Relaxed structures from a DFT study of an O vacancy near the interface of monoclinic ZrO2(001) on amorphous SiO2

They can include metastable forms and reference structures, such as a clean host or a free molecule. Learned potentials proposed many of the starting structures, and made any amorphous part.

A periodic cell (O355Si78Zr100, charge +2), relaxed in HSE06:
533
Lattice="11.6852 11.6515 0 -11.4247 11.6515 0 0 0 26.6745" pbc="T T T"
O -0.934 1.847 0.149
O 0.577 4.134 0.066
O -3.521 8.891 0.135
O 7.997 8.919 0.101
O -8.058 11.412 0.103
O 3.434 11.454 0.055
O -0.845 13.529 0.137
O 0.646 15.802 0.073
O 3.021 20.366 0.137
O 1.227 6.768 0.184
O 1.294 18.48 0.233
O -5.226 15.833 0.346
O 6.352 15.814 0.354
O 0.612 9.418 0.526
O -8.601 13.942 0.519
O 2.899 13.973 0.532
O 0.719 21.049 0.517
O -1.789 5.356 0.586
O 2.913 8.596 0.551
Zr -5.786 11.462 0.646
Zr 5.785 11.518 0.623
O 7.649 11.953 0.623
O -1.725 17.018 0.555
Zr 3.639 6.6 0.746
O 5.512 7.081 0.667
O -3.904 11.921 0.667
O -6.102 7.063 0.838
Zr -1.476 9.078 1.02
Zr 3.653 18.477 1.026
Zr -1.346 20.743 0.983
Zr 0.898 13.992 1.246
Zr 0.824 2.27 1.258
Zr -3.732 4.51 1.27
Zr -3.617 16.172 1.27
Zr -2.226 12.449 1.443
Zr 9.34 12.455 1.429
Zr -6.633 14.793 1.414
Zr 4.892 14.861 1.427
Zr 2.335 10.401 1.539
Zr 0.154 5.662 1.615
Zr 6.856 8.059 1.647
Zr -9.118 10.191 1.586
Zr 0.248 17.331 1.61
O 3.666 4.867 1.732
Zr -4.705 8.045 1.689
O -10.198 11.995 1.813
O 1.266 12.029 1.797
O -3.047 14.368 1.841
O 8.522 14.364 1.847
O 3.79 16.567 1.804
O -5.656 9.805 1.894
O 5.913 9.83 1.907
O -0.754 7.455 2.099
O -0.7 19.096 2.051
O 10.204 10.803 2.43
O -5.916 13.098 2.391
O 5.568 13.07 2.374
O -3.755 6.207 2.491
O -1.329 10.786 2.465
O -3.675 17.891 2.486
O 0.931 3.876 2.561
O -8.247 8.454 2.615
O 1.017 15.509 2.572
O -2.857 8.725 2.74
O 8.668 8.745 2.732
O -0.611 1.788 2.777
O 1.873 6.438 2.796
O 3.838 10.913 2.833
O -7.666 11.047 2.833
O -0.506 13.427 2.795
O 1.868 17.988 2.822
O -5.066 15.685 2.864
O 6.486 15.672 2.868
O -1.117 5.192 3.266
O 1.377 9.745 3.255
O -3.21 12.223 3.325
O 8.316 12.216 3.293
O -7.871 14.524 3.251
O 3.664 14.514 3.263
O -1.033 16.841 3.259
O 1.384 21.488 3.294
O 5.765 7.63 3.395
O -5.607 7.654 3.533
Zr 2.659 4.661 3.726
Zr -11.18 11.682 3.698
Zr 0.308 11.682 3.739
Zr -4.209 13.97 3.74
Zr 7.357 13.972 3.749
Zr 2.773 16.317 3.742
Zr -2.03 7.021 3.75
Zr -6.675 9.435 3.791
Zr 5.029 9.495 3.828
Zr -1.852 18.709 3.754
Zr -2.824 10.391 4.139
Zr 8.794 10.411 4.117
Zr -7.417 12.718 4.063
Zr 4.122 12.72 4.057
Zr -0.6 3.407 4.2
Zr -5.2 5.736 4.209
Zr -0.495 15.073 4.194
Zr -5.06 17.394 4.186
Zr 1.918 19.674 4.163
Zr 1.605 7.961 4.262
O 2.078 12.404 4.432
O 4.365 5.4 4.508
O -4.837 10.126 4.49
O 6.768 10.092 4.527
O -9.46 12.45 4.456
O 4.49 17.073 4.514
O -2.615 3.063 4.552
O -2.495 14.72 4.553
O -0.102 19.271 4.604
O -0.301 7.544 4.706
O 3.573 8.4 4.954
O 6.021 13.001 5.05
O 1.314 3.695 5.124
O -0.921 10.637 5.089
O 10.638 10.675 5.069
O -5.522 13.005 5.067
O 1.425 15.318 5.13
O -3.169 17.662 5.139
O -3.293 5.988 5.15
O -7.892 8.333 5.197
O -0.29 1.499 5.382
O 2.088 6.131 5.45
O -2.543 8.459 5.42
O -7.116 10.814 5.393
O 4.486 10.828 5.407
O -0.173 13.116 5.374
O -4.755 15.487 5.427
O 6.808 15.461 5.436
O 2.223 17.772 5.441
O -2.371 20.121 5.405
O 8.361 11.447 5.929
O -7.803 13.741 5.932
O 3.741 13.717 5.914
O 1.503 20.711 5.947
O -0.979 4.438 5.998
O 5.982 6.739 6.007
O 1.32 9.03 6.007
O -3.202 11.397 5.963
O -0.855 16.093 5.991
O -5.566 6.646 6.086
Zr 1.614 1.755 6.343
Zr 1.73 13.407 6.336
Zr -3.008 4.091 6.415
Zr 3.966 6.391 6.403
Zr -5.218 11.049 6.352
Zr 6.369 11.081 6.384
Zr -2.882 15.747 6.404
Zr 4.078 18.064 6.43
Zr -0.473 20.337 6.4
Zr -0.684 8.683 6.467
Zr 3.114 9.755 6.733
Zr 0.762 5.11 6.848
Zr -3.826 7.403 6.841
Zr -8.423 9.741 6.791
Zr -1.457 12.08 6.771
Zr 10.117 12.089 6.752
Zr -6.068 14.432 6.751
Zr 5.476 14.438 6.75
Zr 0.904 16.761 6.832
Zr -3.667 19.072 6.824
O -4.782 9.2 7.147
O 6.808 9.228 7.146
O -9.386 11.548 7.081
O 2.162 11.541 7.066
O 4.43 4.603 7.185
O -2.372 13.917 7.181
O 9.194 13.927 7.195
O 4.534 16.228 7.18
O -0.141 6.92 7.326
O -0.004 18.568 7.282
O 1.646 3.402 7.747
O 4.02 8.059 7.685
O -0.617 10.372 7.703
O -5.188 12.723 7.688
O 6.372 12.735 7.69
O 1.776 15.039 7.744
O -0.477 22.028 7.67
O -2.934 5.714 7.816
O -7.537 8.032 7.807
O -2.807 17.374 7.797
O 0.115 1.295 8
O -6.719 10.601 7.98
O 4.836 10.61 7.972
O 0.247 12.939 7.996
O -4.336 15.305 8.035
O 7.215 15.302 8.045
O 2.485 5.965 8.078
O -2.13 8.256 8.097
O 2.605 17.607 8.078
O -1.986 19.904 8.076
O 2.046 9.399 8.536
O 8.992 11.737 8.54
O 2.141 21.034 8.539
O -2.552 11.745 8.564
O -7.128 14.118 8.563
O 4.422 14.108 8.563
O -0.331 4.745 8.67
O -4.854 7.094 8.729
O 6.677 7.089 8.679
O -0.195 16.399 8.657
Zr -10.454 11.212 8.935
Zr 1.106 11.21 8.944
Zr 3.345 4.255 9.032
Zr -5.844 8.889 9.006
Zr 5.707 8.895 8.976
Zr -3.453 13.555 8.963
Zr 8.112 13.554 8.968
Zr 3.478 15.902 9.031
Zr -1.11 18.226 9.132
Zr -1.247 6.569 9.157
Zr -6.698 12.271 9.325
Zr 4.856 12.269 9.328
Zr 0.15 2.924 9.432
Zr -2.112 9.933 9.424
Zr 9.441 9.927 9.391
Zr 0.282 14.581 9.428
Zr -4.404 5.257 9.495
Zr 2.488 7.635 9.479
Zr -4.276 16.918 9.478
Zr 2.637 19.279 9.5
O -8.7 11.911 9.705
O 2.852 11.919 9.703
O -4.103 9.606 9.788
O 7.445 9.593 9.774
O -1.842 2.44 9.944
O -1.713 14.102 9.928
O -6.285 16.577 9.911
O 5.27 16.581 9.916
O 0.534 7.156 9.985
O 0.664 18.813 9.968
O -0.221 10.236 10.248
O -0.104 21.887 10.227
O 2.019 3.217 10.344
O -4.801 12.517 10.291
O 6.751 12.518 10.289
O 2.151 14.87 10.347
O -7.116 7.816 10.43
O 4.419 7.82 10.371
O -2.413 17.077 10.433
O -2.541 5.423 10.459
O 0.473 0.996 10.607
O -6.364 10.313 10.57
O 5.188 10.312 10.556
O 0.604 12.653 10.618
O -4.026 14.976 10.575
O 7.534 14.973 10.587
O 2.866 5.641 10.68
O 2.995 17.297 10.677
O -1.773 7.974 10.797
O -1.645 19.62 10.783
O 2.112 8.915 11.142
O -7.082 13.3 11.097
O 4.471 13.294 11.104
O 2.249 20.571 11.144
O -2.522 11.046 11.194
O 9.027 11.046 11.171
O -0.226 3.907 11.304
O -0.096 15.563 11.295
O -4.808 6.186 11.588
Zr -9.094 12.869 11.588
Zr 2.463 12.875 11.593
Zr -2.145 15.311 11.646
O -4.68 17.851 11.555
Zr -2.272 3.656 11.666
Zr 4.742 5.96 11.679
Zr -4.439 10.544 11.677
Zr 7.114 10.541 11.661
Zr 4.874 17.62 11.691
Zr 0.112 8.318 11.785
Zr -5.257 13.876 11.834
Zr 6.298 13.875 11.839
Zr 0.239 19.967 11.768
Zr -7.685 9.546 11.943
Zr 3.866 9.547 11.922
Zr -0.722 11.633 11.908
Zr 10.824 11.632 11.887
Zr 1.562 4.634 12.084
Zr 1.692 16.289 12.084
O -3.962 8.837 12.441
O 7.592 8.84 12.43
O -8.509 11.235 12.368
O 3.029 11.228 12.36
Zr -3.083 7.102 12.489
O -6.39 15.534 12.545
O 5.161 15.529 12.545
Zr -2.953 18.756 12.463
O 1.477 6.936 12.625
O 1.603 18.586 12.613
O -0.354 21.565 12.728
O -0.488 9.913 12.752
O 2.567 2.918 12.898
O -4.182 12.346 12.93
O 7.373 12.34 12.925
O -1.739 13.307 12.881
O 9.814 13.303 12.878
O 2.695 14.571 12.909
O -7.54 7.776 13.04
O 4.026 7.765 13.004
O -6.061 10.616 13.138
O 5.485 10.618 13.123
O -3.758 14.747 13.084
O 7.795 14.74 13.095
O -2 16.632 13.142
O -2.122 4.966 13.174
O -0.987 7.105 13.243
O -10.742 12.271 13.212
O 0.801 12.265 13.244
O -0.861 18.766 13.238
O 3.311 5.446 13.318
O 3.431 17.104 13.318
Si 2.746 6.941 13.623
O -6.629 13.262 13.632
O 4.917 13.257 13.646
Si -7.399 14.771 13.593
Si 4.157 14.772 13.6
Si 2.858 18.596 13.63
O 0.473 4.824 13.685
Si -3.141 13.377 13.705
Si 8.414 13.366 13.706
O 0.592 16.481 13.678
Si -0.878 5.621 14.007
Si -0.762 17.276 13.991
O 1.596 9.88 14.316
Si -6.374 11.721 14.281
Si 5.179 11.71 14.28
O 1.72 21.536 14.304
O -3.259 18.656 14.437
O -3.372 7.012 14.465
Si -10.733 11.347 14.53
Si 0.822 11.337 14.559
O 2.353 7.47 15.1
O 10.871 11.07 15.11
O -7.633 11.175 15.087
O 3.931 11.152 15.094
O -7.491 15.188 15.104
O 4.089 15.226 15.101
O 2.438 19.122 15.102
O -0.666 11.046 15.177
O 8.336 13.337 15.326
O -3.226 13.356 15.326
O -5.29 11.925 15.444
O 6.273 11.906 15.435
O -1.005 5.426 15.61
Si 1.656 8.853 15.586
O -0.918 17.06 15.588
Si 1.769 20.52 15.585
O -2.462 9.143 15.724
O 9.087 9.149 15.658
O -9.926 12.013 15.783
O 1.647 12.01 15.797
Si -3.205 7.698 15.907
Si -3.087 19.363 15.867
O 0.122 8.679 16.041
O 0.238 20.384 16.059
Si -0.96 21.493 16.1
Si -1.061 9.799 16.151
Si -8.63 11.204 16.34
Si 2.936 11.19 16.35
Si 7.032 13.034 16.294
Si -4.527 13.052 16.3
O 6.88 7.918 16.505
O -5.42 14.404 16.526
O 6.138 14.383 16.519
O -4.663 7.873 16.551
Si -6.82 15.248 16.559
Si 4.751 15.241 16.564
O -9.033 9.663 16.697
O 2.521 9.652 16.709
O 4.724 5.176 16.86
O 4.914 16.804 16.914
O -2.282 18.558 17.047
O -2.395 6.89 17.079
Si -1.052 17.516 17.134
Si -1.153 5.864 17.16
O 3.642 14.59 17.529
O 10.343 10.422 17.583
O 3.577 11.941 17.611
O -7.993 11.957 17.601
O -7.904 14.607 17.557
O 0.322 18.223 17.612
O 0.203 6.587 17.669
O -6.894 7.736 17.727
O 4.669 7.738 17.736
O -1.122 10.312 17.665
O -4.188 12.407 17.742
O 7.363 12.397 17.739
Si -5.391 8.356 17.892
Si 6.176 8.353 17.874
Si 4.241 6.194 18.029
O -5.144 9.944 17.96
O 6.396 9.941 17.996
Si 4.374 17.844 18.039
O 2.791 17.736 18.247
O -1.388 4.683 18.287
O 2.669 6.115 18.323
O -1.287 16.351 18.28
Si -8.324 13.32 18.419
Si 3.232 13.312 18.41
O 1.533 1.674 18.767
Si -4.441 11.155 18.772
Si 7.104 11.164 18.785
O 1.666 13.305 18.763
Si 1.211 6.44 18.918
Si 1.341 18.077 18.85
Si 10.156 10.707 19.148
O 6.766 7.701 19.249
Si -1.375 10.674 19.206
O 5.071 5.674 19.312
O -4.852 7.754 19.311
O -2.987 10.795 19.417
O 8.556 10.81 19.43
O 5.144 17.381 19.38
O -0.596 12.046 19.533
O 10.955 12.057 19.517
O -7.392 13.353 19.721
O 4.163 13.376 19.71
O 1.407 19.441 19.694
Si -0.726 4.394 19.771
O 1.253 7.791 19.787
Si -0.595 16.05 19.75
O 0.787 16.894 19.804
Si 0.412 1.466 19.92
O 0.654 5.242 19.851
O -5.523 11.468 19.931
O 6.035 11.503 19.947
Si 0.544 13.116 19.918
O -0.242 14.51 20.043
O -0.587 21.165 20.012
O -0.372 2.858 20.077
Si 6.246 6.435 20.101
Si -5.364 6.488 20.171
O -0.715 9.533 20.164
O -4.124 5.5 20.419
O -3.956 17.086 20.373
O -9.713 10.188 20.518
O 1.857 10.194 20.585
Si 0.851 20.658 20.566
Si 0.738 9.013 20.679
Si -6.557 12.414 20.724
Si 5 12.457 20.728
O -1.707 4.837 20.986
O -1.545 16.489 20.993
O -10.214 12.625 21.265
O 1.342 12.645 21.275
O 5.568 6.839 21.528
Si -3.166 5.015 21.621
O -6.021 6.875 21.612
Si -9.316 11.307 21.633
O -7.711 11.618 21.583
O 3.857 11.663 21.597
O -5.563 13.355 21.573
O 5.976 13.416 21.571
Si -3.018 16.631 21.605
Si 2.257 11.346 21.665
O -6.075 15.86 22.041
O 5.395 15.905 22.098
O 0.681 20.228 22.126
O -3.589 15.202 22.194
O 7.914 15.256 22.211
O 0.656 8.591 22.257
Si -5.099 14.629 22.418
Si 6.406 14.687 22.438
Si 5.119 5.712 22.59
Si 5.228 17.405 22.691
O -3.169 6.17 22.787
O -3.086 17.805 22.751
O 3.582 5.758 23.037
O -9.787 10.683 23.081
O 1.833 10.749 23.14
O 3.736 17.538 23.243
Si 0.915 21.076 23.479
Si 0.916 9.465 23.594
O -5.404 17.569 23.922
O -5.473 5.879 23.973
O -5.318 14.119 23.955
O 6.204 14.16 23.97
Si -3.973 18.285 24.034
Si -4.059 6.617 24.076
O -0.504 21.573 24.057
O -0.508 9.916 24.194
O -4.303 8.191 24.328
O 7.224 8.213 24.29
O 1.695 4.666 24.362
O -1.206 12.349 24.445
O 10.353 12.357 24.437
O -0.243 3 24.517
Si 3.221 5.109 24.47
O 8.397 10.47 24.545
O -0.121 14.682 24.501
O 1.852 16.363 24.454
O -3.079 10.41 24.566
O 3.662 13.153 24.645
O -7.855 13.057 24.658
Si 3.363 16.864 24.67
O 1.497 20.142 24.669
O 1.602 8.611 24.811
O -0.632 17.207 24.841
O -0.738 5.538 24.853
Si -1.584 10.844 24.929
Si 9.915 10.857 24.877
Si -6.579 14.062 24.939
O -7.272 15.519 24.934
Si 4.954 14.127 24.965
Si 0.338 4.378 25.133
O 4.299 15.589 25.055
Si 0.455 16.061 25.131
Si -0.355 1.618 25.296
Si -4.13 9.447 25.346
Si 7.377 9.469 25.317
Si -0.256 13.305 25.286
O -3.305 6.057 25.411
O -3.216 17.718 25.361
O 3.473 6.223 25.581
O -5.455 10.266 25.75
O 6.046 10.273 25.743
O -10.271 12.737 25.741
O 1.25 12.771 25.729
Si -1.68 17.909 25.847
O 3.565 17.892 25.848
Si -1.762 6.246 25.876
Si -8.635 12.734 26.046
Si 2.881 12.807 26.02
O -1.308 7.752 26.14
O -1.235 19.42 26.099
Si 1.528 19.958 26.267
Si 1.465 8.294 26.39
O -6.149 13.486 26.415
O 5.363 13.499 26.427
O 10.036 10.855 26.503
O -1.497 10.862 26.556
